DFT results

## diamond-cubic Ge, In substitutional paired with a vacancy, at the measured lattice, charge 0, spin 1/2, about C2h symmetry, nucleus: Ge with 4 Ge at 2.45 to 2.46 Å, 6.34 Å from the atom with the most spin, mean of 2 alike
HSE results
remark: probably depends on the cell's size; sensitive to the k-mesh; the isotropic part lacks core polarization
principal HFCC A(⁷³Ge), smallest in magnitude: -6.57 MHz
principal HFCC A(⁷³Ge), intermediate in magnitude: -6.58 MHz
principal component of A(⁷³Ge) with the largest absolute value: -7.27 MHz

## rutile GeO2, Si substituting for Ge paired with a vacant Ge site, charge -3, spin 1/2, about C1 symmetry, nucleus: Ge with 6 O at 1.88 to 1.93 Å, 3.16 Å from the atom with the most spin
HSE results
remark: the isotropic part lacks core polarization
principal HFCC A(⁷³Ge), smallest in magnitude: 1.87 MHz
principal HFCC A(⁷³Ge), intermediate in magnitude: 2.10 MHz
principal component of A(⁷³Ge) with the largest absolute value: 2.21 MHz